First-principles data

Crystal, Symmetry, Method, Direct absorption edge (α = 1 μm⁻¹) [eV], Calculated blueshift of the absorption onset from the bandgap [eV], Direct absorption edge (α = 10 μm⁻¹) [eV], α_dir(589 nm) [per μm], Theoretical maximum power conversion efficiency of a 0.5 μm thick solar cell from direct absorption [%]
Ba1 F5 In1, P2₁2₁2₁, r2SCAN shifted to the HSE06 gap, 6.57, 0.04, 7.49, 0.00, 0.0
Al1 I1 O6 Sr1, P-31c, r2SCAN shifted to the HSE06 gap, 5.41, 0.43, 5.75, 0.00, 0.0